Formula, Symmetry, Case, Theory, Result
(110)-oriented WMo₃ surface, Fm3̄m, 6.7 Å thick, EAM (force field), surface energy σ 2.3 J/m²
(101)-oriented IrCo₄ surface, I4/m, 8.9 Å thick, PBEsol, magnetic moment 1.4 μB/atom
In₂GaAsSb₂, P4̄m2, "neutral Ga antisite on the In site (site 1 of 2), 24-atom cell, chemical potentials of the pure elements", PBEsol, formation enthalpy -0.1 eV
WSTe, R3m, -, HSE06+D3, cell parameter a 3.313 Å; c lattice constant 40.43 Å; ρ 8.903 g/cm3; average nearest-neighbor distance 2.506 Å; average layer-to-layer distance 6.739 Å